Compound & Symmetry & System & Functional & Remark & Substitutional energy [eV] \\
\hline
gamma''-iron mononitride & - & Co substituting for Fe, 1 in every 16 substituted & PBE & doubtful: it includes the strain energy of another functional's geometry & 0.2 \\
TiMoCN & P3m1, #156 & F substituting for C (site 2 of 2), 1 in every 8 substituted & LDA & doubtful: it includes the strain energy of another functional's geometry & -2.6 \\
Nb$_{2}$CAl & R$\bar{3}$m, #166 & P substituting for C, 1 in every 7 substituted & PET-OMat-S (machine-learned potential) & - & 1.2 \\
beta-strontium disilicide & I4$_{1}$/amd, #141 & K substituting for Sr, 1 in every 10 substituted & PET-MAD-S 1.6 (machine-learned potential) & - & 1.6 \\